First-principles data

| Formula | System | Theory | Remark | Lower bound on the transition state's imaginary frequency [cm-1] |
|---|---|---|---|---|
| α-cristobalite SiO2(101) surface with 4.9 single silanols/nm² | etch step (*O)2Si(OH)2 + HCOOH(g) → (*O)Si(OCHO)(OH)2 + *OH (HCOOH breaking the Si-O back bond; once the site has reacted with 1 H2O), 1.63 nm² cell | r2SCAN+rVV10 | so low a frequency is only rough | 94 |
| Si(100)(2×1)-H, one H atop each dimer atom | etch step (*Si)2(*SiH)Si(OH) + H2O(g) + H2O(g) → (*Si)2Si(OH)2 + *SiH2 + H2O(g) (H2O breaking the Si-Si dimer bond, with a second H2O as the proton's relay), 1.18 nm² cell | r2SCAN+rVV10 | - | 166 |
| H-terminated Si0.5Ge0.5(100)-(2×1) with one H per dimer atom | etch step (*Si)SiF3 + HF(g) + H2O(g) → *SiH + H2O(g) + SiF4(g) (HF breaking the last Si-Si back bond, with H2O as the proton's relay; once the site has reacted with 2 HF), at the Si that starts bonded to F at 1.58, F at 1.59, F at 1.59 and Si at 2.33 Å, whose 2.33 Å bond breaks, 1.22 nm² cell | r2SCAN+rVV10 | one random arrangement of the alloy; the saddle covers only a later part of the step | 833 |
| β-Si3N4(0001) bearing 6.0 NH2 groups and 6.0 NH groups per nm² | reaction N-Hf(C5H5)(NMe2)2* + NH3 + NH3 → N-Hf(C5H5)(NH2)(NMe2)* + HNMe2 + NH3 (co-reactant's ligand exchange; following N-H* + HfCp(NMe2)3 → N-Hf(C5H5)(NMe2)2* + HNMe2; the grafted Hf is bonded to one NH of the surface), 1.50 nm² cell | r2SCAN+rVV10 | - | 528 |